Simulation summary

monoclinic Ag3PdZn2Si4 [C2, #5]
functional: PET-OMAD-S (machine-learned potential)
ΔHf: 0.05 eV per atom

CaAgBi [Pnma]
functional: r2SCAN
ΔHf: -0.64 eV per atom

monoclinic Sb2SSeTe [Cm, #8], 2D sheet, 1 layer
functional: rVV10
ΔHf: -0.15 eV per atom

orthorhombic Co4NiAl3 [Cmmm, #65]
functional: LDA
remark: doubtful: it includes the strain energy of another functional's geometry
ΔHf: -0.44 eV per atom

Mg2Zr2Zn [I4/mmm]
functional: PBEsol
ΔHf: -0.10 eV per atom

orthorhombic CuAsSe2 [Pnma, #62]
functional: MACE-MPA-0+D3(BJ) (machine-learned potential)
ΔHf: -0.13 eV per atom
measured: CuAsSe2 (phase not stated): formation enthalpy = -73.8 kJ/mol (298 K, EMF)

monoclinic BaCF [C2/m, #12]
functional: mBEEF
remark: doubtful: it includes the strain energy of another functional's geometry
ΔHf: -2.20 eV per atom

tetragonal TaNbC2 [P4/nmm, #129]
functional: r²SCAN+SOC
remark: doubtful: it includes the strain energy of another functional's geometry
ΔHf: -0.72 eV per atom

orthorhombic AuAsTe [Pnma, #62]
functional: SevenNet-l3i5 (machine-learned potential)
ΔHf: -0.01 eV per atom

monoclinic AuCNS [C2/c, #15]
functional: AM05
remark: doubtful: it includes the strain energy of another functional's geometry
ΔHf: 0.41 eV per atom

Sb4STe5 [C2/m], sheet, 1 layer
functional: r²SCAN+D3(BJ)
ΔHf: -0.09 eV per atom

monoclinic Y2PdGe [P21/m, #11]
functional: r2SCAN
ΔHf: -1.00 eV per atom